First-principles data

formula, symmetry, system, functional, result
h-zirconium ruthenium phosphide, "P-62m, No. 189", "+1% biaxial strain in the (11-20) plane, other dimensions held", r²SCAN, strain energy per atom 4.544 meV atom⁻¹; mean in-plane stress σ∥ (positive = tensile) 4.808 GPa
BaTiO3, Amm2, +3.6% shear strain between [001] and [010], SevenNet-l3i5 (machine-learned potential), strain energy per atom 0.886 meV atom⁻¹; shear stress τ 0.573 GPa
Ga2AlN2P, "Imm2, No. 44", -0.5% biaxial strain in the (010) plane, PET-MAD-S 1.6 (machine-learned potential), strain energy per atom 0.667 meV atom⁻¹; mean in-plane stress σ∥ (positive = tensile) -1.525 GPa
Cd2ZnS2Te, "P3m1, No. 156", -0.75% uniaxial strain along [1-100], PET-OMat-S (machine-learned potential), strain energy per atom 0.209 meV atom⁻¹; longitudinal stress in uniaxial tension (+) or compression (−) -0.325 GPa